DFT results

In$_4$S$_2$Se$_3$ (20$\bar{3}$) (C2/m) / r2SCAN+rVV10 / surface energy σ: 0.31 J m⁻²
Al$_2$C$_2$HfNb$_3$ (0001) (P6$_3$/mmc) / r2SCAN / surface energy σ: 2.31 J m⁻²
Cu2GeTeS2 (Cmc21), (110) surface / r2SCAN (remark: may be polar) / surface energy σ: 0.41 J m⁻²
SbSe$_2$ (010) (C2/m) / r2SCAN+D4 / surface energy σ: 0.31 J m⁻²
Nb$_2$Se$_4$V (20$\bar{1}$) (C2/m) / r2SCAN+rVV10 / surface energy σ: 0.53 J m⁻²
Ni$_2$Sn$_2$Th (112) (P4/nmm), spin polarisation off / r2SCAN / surface energy σ: 1.26 J m⁻²
Ga$_2$Mo (001) (Fddd) / r2SCAN / surface energy σ: 1.58 J m⁻²
ordered inverse spinel O$_4$SnZn$_2$ (100) (P4$_1$22) / r2SCAN / surface energy σ: 1.18 J m⁻²